Within optB86b-vdW, a vanadium atom occupying a hafnium lattice site in AlB2-type HfB₂ (space group P6/mmm) (substituted fraction x = 1/8) (remark: doubtful: it includes the strain energy of another functional's geometry) is found to have a ΔE_sub of 1.59 eV. Within PET-MAD-S 1.6 (machine-learned potential), a cadmium atom occupying an aluminum lattice site (Cd_{Al}) in trigonal SrAl₂Si₂ (space group P-3m1) (substituted fraction x = 1/12) is found to have a ΔE_sub of 0.55 eV. As substituting for Si (6-fold site) in NbReSi (space group P31m) (1 in 9) was studied in r2SCAN+SOC (remark: doubtful: it includes the strain energy of another functional's geometry), where its ΔE_sub equals 1.25 eV. Within PET-OMat-S (machine-learned potential), a silicon atom occupying an aluminum lattice site (Si_{Al}) in trigonal AlSb (space group P3m1) (substituted fraction x = 1/18) is found to have a ΔE_sub of 1.11 eV. Within DFT (r2SCAN), an indium atom occupying a zinc lattice site (In_{Zn}) (site 2 of 2) in rhombohedral MgZn₂O₃ (space group R3) (substituted fraction x = 1/8) is found to have a ΔE_sub of 1.35 eV. Ba substituting for La in tetragonal LaC2 (space group I4/mmm) (1 in 8) was studied in PET-MAD-S 1.6 (machine-learned potential), where its ΔE_sub equals 1.17 eV. Within DFT-PBE, a tungsten atom occupying a tantalum lattice site (W_{Ta}) in ferroelectric LiTaO₃ (space group R3c) (substituted fraction x = 1/8) (remark: doubtful: it includes the strain energy of another functional's geometry) is found to have a ΔE_sub of 3.52 eV. A bismuth atom occupying a tin lattice site (Bi_{Sn}) in rhombohedral Sn₂STe (space group R-3m) (substituted fraction x = 1/14) was studied in PET-OMAD-S (machine-learned potential), where its ΔE_sub equals 0.36 eV. An indium atom occupying a germanium lattice site (In_{Ge}) in hexagonal Ti₄AlGeC₂ (space group P-6m2) (substituted fraction x = 1/4) was studied in PET-OMAD-S (machine-learned potential), where its ΔE_sub equals 0.87 eV. S substituting for Se (next to 1 In and 2 Sb) in InSb3Se2Te4 (space group P1) (1 in 6) was studied in r2SCAN+D3(BJ) (remark: doubtful: it includes the strain energy of another functional's geometry), where its ΔE_sub equals 0.01 eV. An indium atom occupying a cadmium lattice site (In_{Cd}) (next to 3 S and 1 Te) in monoclinic Cd₂MgZnS₃Te (space group Pm) (substituted fraction x = 1/8) was studied in r2SCAN+rVV10 (remark: doubtful: it includes the strain energy of another functional's geometry), where its ΔE_sub equals 1.25 eV. An aluminum atom occupying a germanium lattice site (Al_{Ge}) in orthorhombic Ti₂GeSi₃ (space group C222₁) (substituted fraction x = 1/4) was studied in SevenNet-l3i5 (machine-learned potential), where its ΔE_sub equals -0.06 eV.